First-principles data

WO(PO4) in Pna21, (100) surface, ending in O over P by r²SCAN+U => magnetization integrated within the sphere around each topmost W atom 0.42 μ_B
Mg4P6N12S in I-43m by r²SCAN with HSE06 band edges => p-type limit of EF − EV 1.10 eV, n-type Fermi-level limit below the conduction band edge 1.55 eV
H₄Mg₃O₉Si₂ in No. 157 by r²SCAN+rVV10 => calculated monolayer band gap 4.11 eV
barium magnesium telluride (BaMgTe₂) in No. 62, F_Te, Wyckoff position 4c at (0.13, 0.25, 0.75), growth conditions giving the defect its lowest formation energy by r²SCAN+rVV10 with HSE06 band edges (remark: further charges may be stable) => ΔHf (EF = E_VBM + Eg/2) 0.53 eV
copper magnesium indium sulfide (CuMg₂InS₄) in No. 121, Ni_Mg by r²SCAN with HSE06 band edges (remark: further charges may be stable) => charge-state transition level (+/0) referenced to the VBM 0.63 eV, charge-state transition level (+/0) under the CBM 1.77 eV, charge-state transition level (0/-) referenced to the VBM 2.07 eV, charge-state transition level (0/-) under the CBM 0.33 eV
β-caesium tin iodide, (100) surface, terminated by I over CsSnI by r²SCAN+rVV10 => surface energy per unit area 0.16 J/m2
Sr₂Pt₃In₄ intermetallic in No. 189, (112̄0) surface, terminated by half a layer of In over Sr₂In by r2SCAN => work function 3.50 eV
α-BaZr(PO4)2 in C2/m, (100) surface, ending in O over O and P, from the bulk band edges by r2SCAN => electron affinity χ 4.64 eV